## SrCa3Pt6Zn2 [R3m]
DFT (r2SCAN) results
crystal density: 11.15 g/cm^3
⟨dNN⟩: 2.759 Å
unit-cell edge length a: 5.594 Å
lattice constant c: 24.88 Å
average nearest-neighbor distance around Ca (CN = 16): 3.212 Å
average nearest-neighbor distance around Sr (CN = 16): 3.229 Å

## P2Te5 [Fdd2]
DFT-PBEsol results
crystal density: 4.605 g/cm^3
⟨dNN⟩: 2.531 Å
unit-cell edge length a: 11.72 Å
cell parameter along the b axis: 24.95 Å
lattice constant c: 6.903 Å
mean P-site bond distance (CN = 3): 2.534 Å